Calculated properties

F⁻ + Br channel in DEA to gaseous BrF by ωB97M-V//ωB97X-D3(BJ) (remark: not checked against measurements) -> thermodynamic threshold (T = 0 K) -0.85 eV
dissociative electron attachment to gas-phase IrFCl3 yielding F⁻ and IrCl3 by CCSD(T)//ωB97X-D3(BJ) (remark: not checked against measurements) -> thermodynamic threshold (T = 0 K) -0.25 eV
gas-phase ion-pair formation e⁻ + InH(OEt) → In(OEt)⁺ + H⁻ + e⁻ by r2SCAN-D4//ωB97X-D3(BJ) (remark: not checked against measurements) -> thermodynamic threshold (T = 0 K) 8.48 eV
the gas-phase dissociative electron attachment e⁻ + Mo(CO)3(NH3) → Mo(CO)3⁻ + NH3 by ωB97M-V//ωB97X-D3(BJ) (remark: not checked against measurements) -> thermodynamic threshold (T = 0 K) 0.17 eV
dissociative electron attachment to gas-phase GaOF yielding F⁻ and GaO by r2SCAN-D4//ωB97X-D3(BJ) (remark: not checked against measurements) -> thermodynamic threshold (T = 0 K) 1.34 eV
the gas-phase dissociative ionization e⁻ + Ta(OEt)3 → Ta(OEt)2⁺ + OEt + 2 e⁻ by B2GP-PLYP-D3(BJ)//ωB97X-D3(BJ) (remark: not checked against measurements; a ground state's spin is unsure; a structure keeps a stray imaginary mode) -> thermodynamic threshold (T = 0 K) 11.36 eV
the gas-phase dissociative electron attachment e⁻ + SiCl3(dmae) → SiCl3 + dmae⁻, dmae: 2-dimethylaminoethoxo by PBE0-D3(BJ)//ωB97X-D3(BJ) (remark: not checked against measurements) -> thermodynamic threshold (T = 0 K) 3.13 eV
gas-phase dissociative electron attachment e⁻ + EtCOMe → CH3C(O)CH2⁻ + CH3, parent molecule: 2-butanone by r2SCAN-D4//ωB97X-D3(BJ) (remark: not checked against measurements) -> thermodynamic threshold (T = 0 K) 1.62 eV
gas-phase dissociative electron attachment e⁻ + Hf(tBu)Cl3 → HfCl3⁻ + tBu by ωB97M-V//ωB97X-D3(BJ) (remark: not checked against measurements) -> thermodynamic threshold (T = 0 K) 1.65 eV
dissociative electron attachment to gas-phase NH2Cl yielding Cl⁻ and NH2 by r2SCAN-D4//ωB97X-D3(BJ) (remark: not checked against measurements) -> thermodynamic threshold (T = 0 K) -1.12 eV
gas-phase dissociative electron attachment e⁻ + Ti(OtBu) → Ti⁻ + OtBu by ωB97M-V//ωB97X-D3(BJ) (remark: not checked against measurements; unsure, as CCSD(T) disagrees; a ground state's spin is unsure) -> thermodynamic threshold (T = 0 K) 3.93 eV
ion-pair production of H⁻ and the loosely bound complex [PbH2]⁺ from PbH3 by electron impact in the gas phase by B2GP-PLYP-D3(BJ)//ωB97X-D3(BJ) (remark: not checked against measurements) -> thermodynamic threshold (T = 0 K) 7.28 eV